Computed values

VMnGe (Pnma) | r²SCAN | bulk elastic modulus 91 GPa